near-interface oxygen vacancy in a-Al₂O₃/a-SiO₂, z = 0.1 Å into a-SiO₂ (z = 0 at interface 2), bonding neighbors: 1 Al, 1 Si | TASK (remark: one site in one model; a nearby site is lower; a lower state of another sort isn't counted; includes a wider rearrangement of the stack; not converged with the cell's size; the same calculation in HSE06 missed its lab check) | +2/0 CTL referenced to the VBM of amorphous Al₂O₃ 1.00 eV